Computed values

## Zr5Ga3, slab model of the (101) surface, about 7 Å thick, with Si for the outermost Ga
HSE12s results
density of states within about 0.2 eV of the Fermi level: 0.774 states/eV per atom

## Hf2Ta2C3 (C2/m), (001) surface, 15.9 Å film
rev-vdW-DF2 results
density of states within about 0.2 eV of the Fermi level: 0.414 states/eV per atom

## WMoIrAg (No. 51), (001) surface, 9.8 Å film
r2SCAN+SOC results
density of states within about 0.2 eV of the Fermi level: 0.927 states/eV per atom

## molybdenum disilicide (No. 62), (001) surface, 16.7 Å film
PBEsol results
density of states within about 0.2 eV of the Fermi level: 0.192 states/eV per atom

## Ta2Mo3 (No. 166)
WC results
density of states within about 0.2 eV of the Fermi level: 0.486 states/eV per atom

## Sc5Pd4Al (P4/mmm), (110) surface, 4.6 Å film
r²SCAN results
remark: doubtful
density of states within about 0.2 eV of the Fermi level: 0.809 states/eV per atom

## La2PtAs2 (P63/mmc), (10-10) surface, 7.5 Å film
r²SCAN results
density of states within about 0.2 eV of the Fermi level: 0.337 states/eV per atom

## BaSrMgIn (F-43m), (110) surface, 5.8 Å film
PBEsol results
density of states within about 0.2 eV of the Fermi level: 0.961 states/eV per atom

## K2NaZnF6 (Fm-3m), (110) surface, 11.7 Å film
r²SCAN results
density of states within about 0.2 eV of the Fermi level: 0.798 states/eV per atom

## Sr2MgAu (No. 123), (110) surface, 16.1 Å film
r²SCAN results
density of states within about 0.2 eV of the Fermi level: 0.773 states/eV per atom

## ScBiSe (No. 129)
r2SCAN+SOC results
density of states within about 0.2 eV of the Fermi level: 0.488 states/eV per atom

## ZrTi2Se6 (No. 12)
rVV10 results
density of states within about 0.2 eV of the Fermi level: 0.230 states/eV per atom